Calculated properties

With r²SCAN, we obtain for Ta$_2$PbBaSe$_6$ [P4/mmm] a ΔE$_f$ of -0.90 eV/atom.
With PBEsol, we obtain for Ti$_7$Rh [Fm-3m] a ΔE$_f$ of -0.07 eV/atom.
With PBEsol, we obtain for PtAl3 [P63/mmc] a ΔE$_f$ of -0.50 eV/atom.
Calculations on wolframite-type scandium tantalate [P2/c] with optPBE-vdW (remark: doubtful: it includes the strain energy of another functional's geometry) yield a ΔE$_f$ of -3.44 eV/atom.
With LDA, we obtain for ordered Hg$_{0.5}$Zn$_{0.5}$S$_{0.25}$Te$_{0.75}$ [R3m] a ΔE$_f$ of -0.25 eV/atom.
With r²SCAN, we obtain for SnCdLi$_2$ [F-43m] a ΔE$_f$ of -0.36 eV/atom.
Calculations on CoSc$_2$CGe [C2/m] with LDA (remark: doubtful: it includes the strain energy of another functional's geometry) yield a ΔE$_f$ of -0.58 eV/atom.
With PBEsol, we obtain for MoSrTeO$_6$ [P312] a ΔE$_f$ of -1.96 eV/atom.